First-principles data

bare (0001) surface of α-Al2O3, ordered monolayer of the sulfonic acid C4H10O3S (R-SO3H → RSO3* + H*, R = butyl, H* on a surface anion), 2.56 molecules per nm², 1 per cell
functional: r2SCAN+rVV10 on rev-vdW-DF2 geometries
remark: this kind of calculation missed its lab check; such changes were mostly too negative
coating-induced work function change Δφ from the vacuum level shift under flat-band conditions: 0.16 eV

clean Cu(100) single-crystal surface, ordered monolayer of the carboxylic acid C9H18O2 (R-COOH → RCOO* + ½ H2, R = octyl), 3.94 molecules per nm², 1 per cell
functional: BEEF-vdW on rev-vdW-DF2 geometries
remark: this kind of calculation missed its lab check; such changes were mostly too negative
work function difference (coated minus uncoated): -0.72 eV

unmodified HfO2(-111) in the monoclinic phase, ordered monolayer of the sulfonic acid C10H5F17O3S (R-SO3H → RSO3* + H*, R = 1H,1H,2H,2H-perfluorodecyl, H* on a surface anion), 2.29 molecules per nm², 1 per cell
functional: optB88-vdW on rev-vdW-DF2 geometries
remark: this kind of calculation missed its lab check; such changes were mostly too negative
coating-induced work function change Δφ from the vacuum level shift under flat-band conditions: -0.35 eV

bare anatase TiO2(101) slab, ordered monolayer of the sulfonic acid C8H18O3S (R-SO3H → RSO3* + H*, R = octyl, H* on a surface anion), 5.17 molecules per nm², 2 per cell
functional: optB88-vdW on rev-vdW-DF2 geometries
remark: this kind of calculation missed its lab check; such changes were mostly too negative
coating-induced work function change Δφ from the vacuum level shift under flat-band conditions: -0.90 eV